When holes in LiSrAl3N4 in P-1 is calculated with r2SCAN + SOC, the thermoelectric power at 600 K and a carrier density of 1e+18 cm⁻³ is 662 μV K⁻¹, the thermoelectric power at 600 K and a carrier density of 1e+19 cm⁻³ is 464 μV K⁻¹, the thermoelectric power at 600 K and a carrier density of 1e+20 cm⁻³ is 269 μV K⁻¹ and the thermoelectric power at 600 K and a carrier density of 1e+21 cm⁻³ is 96 μV K⁻¹. We ran DFT (r2SCAN) on NiPdAs in P-62m and found that its ρa(300 K) is 40 μΩ-cm and its electrical resistivity along the c axis at 300 K is 37 μΩ-cm.